Computed values

diamond cubic Si [Fd-3m], Co–Zn defect pair (Co_i–Zn_Si), charge -1, spin 1, about C3v symmetry, nucleus: Si with 3 Si at 2.34 Å, 1 Zn at 2.43 Å and 1 Co at 2.65 Å, 2.65 Å from the atom with the most spin, mean of 3 alike / DD-PBE0 on HSE06 geometries (remark: the isotropic part lacks core polarization) / ²⁹Si isotropic hyperfine coupling constant -30.1 MHz / ²⁹Si dipolar hyperfine coupling T (A∥ = a_iso + 2T) -2.66 MHz
4H-SiC, Ti–F defect pair (TiSi–FC), 4H polytype, charge 0, spin 1/2, on the hexagonal site of Si and the quasi-cubic site of C, about Cs symmetry, nucleus: Si with 4 C at 1.87 to 1.90 Å, 3.25 Å from the atom with the most spin, mean of 2 alike / HSE06 (remark: the isotropic part lacks core polarization) / ²⁹Si isotropic hyperfine coupling constant -9.42 MHz / ²⁹Si dipolar hyperfine coupling T (A∥ = a_iso + 2T) -0.66 MHz